DFT results

Task: estimate the r2SCAN+U result for Li2FeSbO6 (R3).
Answer: density 4.62 g/cm³ and energy relative to competing phases 106 meV/atom

Task: estimate the r2SCAN result for LuCuB5O10 (Ibam).
Answer: density 4.56 g/cm³, energy relative to competing phases 21 meV/atom and E_coh 6.56 eV per atom

Q: What does r2SCAN give for ZrAl2Si (I4/mmm)?
A: The density is 4.32 g/cm³, the energy relative to competing phases is 43 meV/atom, the E_coh is 4.86 eV per atom and the DOS(EF) is 0.41 per eV per atom.

Task: estimate the r2SCAN+rVV10 result for Sr4FeO5 (Pmmm).
Answer: density 5.14 g/cm³, energy relative to competing phases 38 meV/atom and E_coh 5.43 eV per atom

Q: What does r2SCAN give for ordered Ba0.5Sr0.5CO3 (Pmn21)?
A: The density is 4.05 g/cm³ and the E_coh is 6.06 eV per atom.

Task: estimate the r2SCAN result for NaCdTl (Cmcm).
Answer: density 6.99 g/cm³, energy relative to competing phases 32 meV/atom, E_coh 1.51 eV per atom and DOS(EF) 0.37 per eV per atom

Task: estimate the r2SCAN result for CaBeVN3 (P21).
Answer: density 3.49 g/cm³, energy relative to competing phases 20 meV/atom and E_coh 5.41 eV per atom

Q: What does r2SCAN+rVV10 give for Tl2InBr3 (Cmcm)?
A: The density is 6.53 g/cm³, the energy relative to competing phases is 13 meV/atom and the E_coh is 2.84 eV per atom.

Task: estimate the r2SCAN result for Co3ZnSn2 (P6/mmm).
Answer: density 8.02 g/cm³, energy relative to competing phases 103 meV/atom, E_coh 3.61 eV per atom and DOS(EF) 0.50 per eV per atom

Q: What does r2SCAN give for trirutile-type NiTa2O6?
A: The density is 8.45 g/cm³, the energy relative to competing phases is -31 meV/atom and the E_coh is 6.87 eV per atom.

Q: What does r2SCAN give for NbMoN (P4/nmm)?
A: The density is 9.05 g/cm³, the energy relative to competing phases is -5 meV/atom, the E_coh is 6.51 eV per atom and the DOS(EF) is 0.27 per eV per atom.

Experiment gives K2MnF6 (Fm-3m) a density of 2.891 g/cm³ (cubic, K2PtCl6 type, X-ray diffraction).
Q: What does r2SCAN+U give for cubic K2MnF6?
A: The density is 3.06 g/cm³ and the energy relative to competing phases is 5 meV/atom.

Q: What does r2SCAN+U give for SrMnO3 (Pm-3m)?
A: The density is 5.78 g/cm³ and the energy relative to competing phases is 40 meV/atom.

Task: estimate the r2SCAN result for CsLaOs2O7 (P4/mmm).
Answer: density 7.68 g/cm³, energy relative to competing phases 71 meV/atom and E_coh 5.54 eV per atom

Q: What does r2SCAN+rVV10 give for LiMnBi (P4/nmm)?
A: The density is 6.88 g/cm³, the energy relative to competing phases is -36 meV/atom and the E_coh is 2.88 eV per atom.

Task: estimate the r2SCAN result for UNi4P2 (P42/mnm).
Answer: density 9.87 g/cm³, energy relative to competing phases -34 meV/atom, E_coh 5.14 eV per atom and DOS(EF) 0.73 per eV per atom

Task: estimate the r2SCAN result for LuAuGe (F-43m).
Answer: density 11.28 g/cm³, energy relative to competing phases 40 meV/atom and E_coh 4.66 eV per atom

Q: What does r2SCAN give for CsNaSnTe2 (I-4m2)?
A: The density is 4.25 g/cm³ and the E_coh is 2.71 eV per atom.

Task: estimate the PBE+U result for LiCrVO4F (P-1).
Answer: density 3.31 g/cm³

Task: estimate the r2SCAN+U result for CoAlO3 (R3c).
Answer: density 5.22 g/cm³ and energy relative to competing phases 23 meV/atom

Q: What does r2SCAN give for K5Ag3F12 (P-1)?
A: The density is 3.72 g/cm³ and the E_coh is 3.36 eV per atom.

Q: What does r2SCAN give for Mg4Ag3 (P63/m)?
A: The density is 5.31 g/cm³, the energy relative to competing phases is 52 meV/atom, the E_coh is 2.34 eV per atom and the DOS(EF) is 0.33 per eV per atom.

Task: estimate the PBE result for Li4SrBi2 (R-3m).
Answer: density 5.11 g/cm³ and E_coh 2.55 eV per atom

Task: estimate the r2SCAN result for BaTe3 (P-421m).
Answer: density 5.96 g/cm³, energy relative to competing phases 6 meV/atom and E_coh 3.28 eV per atom

Task: estimate the r2SCAN+rVV10 result for RbLaTe4 (P4/nbm).
Answer: density 5.46 g/cm³, energy relative to competing phases -4 meV/atom and E_coh 3.71 eV per atom

Experimentally, V3O5 (low-temperature phase, P2/c) has a density of 4.72 g/cm³ (298 K, calculated from X-ray cell).
Q: What does r2SCAN+U give for V3O5 (Cc)?
A: The density is 4.82 g/cm³ and the energy relative to competing phases is 33 meV/atom.

Task: estimate the r2SCAN result for monoclinic double perovskite Lu2NiMnO6.
Answer: density 8.89 g/cm³, energy relative to competing phases -22 meV/atom and E_coh 6.19 eV per atom

Task: estimate the r2SCAN result for NiSi3P4 (I-42m).
Answer: density 3.20 g/cm³, energy relative to competing phases -14 meV/atom and E_coh 4.32 eV per atom

Task: estimate the r2SCAN+rVV10 result for Ba4Mn2Ti3As2O9 (I4mm).
Answer: density 5.78 g/cm³, energy relative to competing phases 67 meV/atom, E_coh 5.92 eV per atom and DOS(EF) 0.07 per eV per atom

Q: What does r2SCAN give for ScCo2Si2 (I4/mmm)?
A: The density is 5.43 g/cm³, the E_coh is 5.28 eV per atom and the DOS(EF) is 0.42 per eV per atom.

Measurements on AgCuSe (eucairite) find a density of 7.7 g/cm³.
Q: What does r2SCAN+rVV10 give for AgCuSe (C2/m)?
A: The density is 8.07 g/cm³, the energy relative to competing phases is 46 meV/atom, the E_coh is 3.43 eV per atom and the DOS(EF) is 0.07 per eV per atom.

Task: estimate the r2SCAN result for LiFe(SO4)2 (P21/c).
Answer: density 3.11 g/cm³, energy relative to competing phases 11 meV/atom and E_coh 4.56 eV per atom